DFT results

At the r2SCAN level, Li2CdSTe (space group P3m1) shows a me* of 0.20 m_0. According to BEEF-vdW, Sc3Y4 (space group I4/mmm, no. 139) has an E_f of 0.1 eV/atom. According to r2SCANh, ZrAg3F7 (space group R3m, no. 160) has a strong-absorption onset (α = 10 μm⁻¹) of 4.034 eV, a reflectivity at 589 nm of 7.101 %, a RI at 589 nm of 1.726, an extinction coefficient κ (λ = 589 nm) of 0.000, a RI at 193 nm of 1.889 and an extinction coefficient κ (λ = 193 nm) of 0.288. At the M08-SO level, TaAgO3 (space group C2/m, no. 12) (at 3 GPa) shows a calculated direct band gap of 6.507 eV. At the r2SCAN level, InLa6Se8 (space group Fm-3m, no. 225) (remark: without LO-TO splitting) shows a highest-frequency Γ mode without LO–TO splitting of 178 cm-1. According to rev-vdW-DF2, GeHf4S7Se3 (space group P3m1) has an E_f of -1.3 eV/atom. At the HSE06 level, Pd3ZrGe2Si2 (space group Pm, no. 6) (remark: doubtful: it includes the strain energy of another functional's geometry) shows an E_f of -0.5 eV/atom. According to MS-PBEl, Al2Ta5C3 (space group R-3m, no. 166) has a N(E) within ~0.2 eV of EF of 0.187 states/eV per atom. According to BEEF-vdW, ZrIn2C (space group P63/mmc, no. 194) has an incompressibility of 88 GPa. At the MACE-MPA-0 (machine-learned potential) level, Mg2SiSe4 (space group P-3m1, no. 164) shows an incompressibility of 39 GPa. According to PBEsol, Fe3Mn13 (space group Amm2, no. 38) (+2.4% biaxial strain in the (100) plane) (remark: doubtful) has a lattice parameter a of 6.829 angstrom, a cell parameter along the b axis of 7.035 angstrom, a unit-cell parameter c of 7.175 angstrom, a ρ of 8.495 g/cm^3, a mean nearest-neighbor separation of 2.439 angstrom and a minimum distance from Mn to its nearest neighbors of 2.432 angstrom. At the HSE06 level, Ga2InY2N5 (space group I4mm, no. 107) shows a reflectivity at 589 nm of 26.23 %, a RI at 589 nm of 3.095, an extinction coefficient κ (λ = 589 nm) of 0.117, a RI at 193 nm of 2.271 and an extinction coefficient κ (λ = 193 nm) of 1.792.